DFT-PBEsol run on 3-atom iridium cluster on the (110) surface of silicon, each top Si atom capped by one H, putative ground state, reactive adsorption included (remark: the same calculation in r2SCAN+rVV10 missed its lab check; it reacts with the surface, and a lower structure may well be missing) finished: energy released per atom when isolated adatoms aggregate into the cluster (positive if exothermic) = 0.98 eV, energy per atom above the bulk-metal reference = 0.74 eV, per-atom atomization energy of the supported cluster, to free atoms and the bare surface = 7.64 eV
CCSD(T)//ωB97X-D3(BJ) run on gaseous CoI3, name: cobalt triiodide (remark: not checked against measurements; not a one-electron transition, so may not be a spectrum's first strong band; probably a little low, as the bonds to iodine come out too short) finished: EA_v = 3.99 eV, anion vertical electron detachment energy (VEDE) = 4.40 eV
r2SCAN ΔSCF on r2SCAN+rVV10 geometries run on bare Rh(111), surface Rh atom (bonded to 9 Rh, and to N of the adsorbate; 0.1 Å above the adsorbate-free surface's top heavy atom; one of 2 alike) beside intact adsorbed SiH(NMe2)3, coverage 1.01 per nm² (remark: its lab check passed, but had no case like this; partly dissociated, with a bond stretched by over 18%; at best metastable, as a reacted form is lower) finished: Rh 3d5/2 core-electron binding energy (CEBE) from EF on a scale anchored to one measured line = 307.22 eV, Rh 3d5/2 relative binding energy (substrate line set to zero) = 0.00 eV, initial-state part of BE(Rh 3d5/2) − BE(substrate Rh 3d5/2) = -0.21 eV, Rh 3d5/2 core-level shift from the substrate line (final-state part only) = 0.21 eV
r2SCAN on HSE06 geometries run on zinc-blende Si0.5Ge0.5, Ge_i center, an ordered alloy, charge +1, spin 1/2, about Cs symmetry, nucleus: Si with 2 Si at 2.44 Å and 4 Ge at 2.47 to 2.62 Å, part of the defect and with the most spin (remark: this charge is never the stable one) finished: Voronoi atomic spin population ρ = 0.301 electrons
rev-vdW-DF2 run on SiIOCH(CH2N(CH3)2)(CH3) on the Ni-terminated δ-Ni2Si(100) surface (b < a < c) (remark: this method missed its lab check) finished: formation energy (against CH4(g), NH3(g), H2O(g), SiH4(g), HI(g) and H2(g)) = 0.21 eV
optB88-vdW//rev-vdW-DF2 run on MeCp adsorbed on Ru(0001) (remark: the same calculation in rev-vdW-DF2 missed its lab check) finished: formation energy w.r.t. CH4(g) + H2(g) = 4.13 eV
harmonic transition-state theory on optB88-vdW//rev-vdW-DF2 run on the reaction CH3CHCO* → CH2CHCO* + H* on Co(0001) (remark: the same calculation in rev-vdW-DF2 missed its lab check on barriers) finished: log10 of the forward rate constant in s⁻¹ at 200 °C = 7.1, log10 of the forward rate constant in s⁻¹ at 300 °C = 8.1, log10 of the forward rate constant in s⁻¹ at 400 °C = 8.8, log10(k_rev/s⁻¹) at 300 °C, per site at unit coverages = 6.0, log10 of the reactive sticking probability at 300 °C = 0.0
PBEsol on rescaled r2SCAN geometries run on Al3Ni2 in P-3m1, C at a vacancy trap on the Ni sublattice (remark: not checked against measurements) finished: log10 of the vacancy-to-host-atom ratio at which half of the carbon is trapped at 100 °C = -14.6, log10 of the vacancy-to-host-atom ratio at which half of the carbon is trapped at 400 °C = -8.3, log10 of the vacancy-to-host-atom ratio at which half of the carbon is trapped at 800 °C = -5.4
B2GP-PLYP-D3(BJ)//ωB97X-D3(BJ) run on gas-phase dissociative ionization e⁻ + SnH3Et → SnH3 + C2H5⁺ + 2 e⁻ (remark: not checked against measurements) finished: Eth (thermochemical, 0 K) = 10.81 eV
rev-vdW-DF2 run on CH3C(CH)CH/W(110) adsorption system (remark: this method missed its lab check) finished: formation energy w.r.t. CH4(g) + H2(g) = 1.86 eV
RPBE//rev-vdW-DF2 run on dissociation step *COH → *OH + *C on the Si-terminated (111) facet of NiSi2 finished: forward activation barrier from the adsorbed reactant = 0.76 eV
LAK on r2SCAN geometries run on a-In-Zn-O (cation ratio In:Zn = 1:2), H atom (of a hydroxyl; nearest O at 1.020 and 1.53 Å; its O has Zn at 2.00 Å (which has 4 O), In at 2.17 Å (6 O), In at 2.24 Å (6 O)) at interstitial H (charge +1; as a hydroxyl; nearest metals Zn at 2.3 Å, Zn at 2.4 Å, In at 2.4 Å, Zn at 2.4 Å and In at 2.8 Å) (remark: such values missed their lab check, which had only other elements; a learned potential made the glass) finished: ²H quadrupole coupling constant C_Q = 0.142 MHz, asymmetry ηQ of the quadrupole coupling tensor = 0.06